Computed values

Q: What does RPBE//r2SCAN+rVV10 give for the ligand transfer F* + SiCl3(CH3) → Cl* + SiFCl2(CH3), which hands Cl to a top Si atom (originally bonded to 3 O and 1 F) on amorphous SiO2 with 4.1 F per nm² (1.45 nm² cell) (remark: r2SCAN+rVV10 missed its lab check on barriers; one patch of a glass that a learned potential made; the surface is metastable, as it has a lower form)?
A: The reaction barrier with respect to the adsorbed reactant is 2.01 eV, the transition-state energy vs. reactants at infinite separation is 2.35 eV, the activation energy of the reverse reaction, measured from the adsorbed products is 0.71 eV and the overall activation energy with desorption included, taken as the largest climb from any state to a later one is 2.35 eV.